DFT results

* Cs<sub>2</sub>TaSI<sub>5</sub> [I4mm]: r²SCAN formation energy -1.3 eV per atom
* antiperovskite Mg<sub>3</sub>NAs: DSH calculated band gap 2.3 eV
* FeRuRhGe [F-43m]: HSE12 magnetic moment 1.2 μB per atom
* BaAlGaSe<sub>4</sub> [Ama2]: MVS electron effective mass 0.47 electron masses
* Cs<sub>3</sub>F<sub>2</sub>I [P-3m1]: GGA-PBEsol lowest optical phonon at the zone centre (negative if imaginary) 35.68 cm⁻¹, mean electronic relative permittivity 2.808, long-wavelength refractive index (mean over directions) 1.676, birefringence (extraordinary less ordinary index) 0.006
* CsHf<sub>2</sub>N<sub>3</sub> [P-3m1]: GGA-PBEsol static dielectric constant 37
* WSeTe [P-3m1]: optB88-vdW (remark: without LO-TO splitting) highest zone-center phonon 243 cm⁻¹
* Ag2InGaTeSe3 [P1]: HSE calculated band gap 1.1 eV
* YAuTe<sub>2</sub> [R-3m]: GGA-PBEsol formation energy -0.7 eV per atom
* Ba3SnN [Pm-3m]: r²SCAN density of states within about 0.2 eV of the Fermi level 1.423 states/eV per atom, Drude plasma energy (mean over directions) 2.791 eV, resistivity times mean free path, ρλ (mean over directions) 16.77 10⁻¹⁶ Ω m²
* MoPd<sub>4</sub> [R-3m], (0001) plane strained biaxially by +0.75%: GGA-PBEsol (remark: without LO-TO splitting) highest zone-center phonon 246 cm⁻¹
* Ca4TaNbN6 [C2]: GGA-PBEsol lowest optical phonon at the zone centre (negative if imaginary) 100.4 cm⁻¹, mean electronic relative permittivity 6.697, long-wavelength refractive index (mean over directions) 2.588
* Y<sub>4</sub>AsSbBi<sub>2</sub> [P2/m]: rev-vdW-DF2 (remark: doubtful: it includes the strain energy of another functional's geometry) formation energy -1.2 eV per atom
* ordered MgS<sub>0.5</sub>Te<sub>0.5</sub> [I-42d]: PET-OMat-S (machine-learned potential) mean lattice thermal conductivity at 300 K 7.625 W/(m K), lattice thermal conductivity across the c axis at 300 K 7.794 W/(m K), lattice thermal conductivity along the c axis at 300 K 7.288 W/(m K), mean lattice thermal conductivity at 300 K with a single isotope of each element 7.887 W/(m K)
* MoNiAl<sub>2</sub> [Fm-3m], (001) plane strained biaxially by +3%: HSE03 lowest optical phonon at the zone centre (negative if imaginary) 168.5 cm⁻¹
* Cd<sub>2</sub>HgS<sub>2</sub>Te [P3m1]: r²SCAN volume 29 Å³ per atom